First-principles data

According to B3LYP-D4/C-PCM with no outer waters, [ScF4(H2O)2]− in water (oct., spin mult. 1) has a shortest bond distance d(Sc–F) of 1.960 angstrom, a longest Sc–F bond of 1.986 angstrom and a distance between scandium and the coordinated water oxygen of 2.316 angstrom.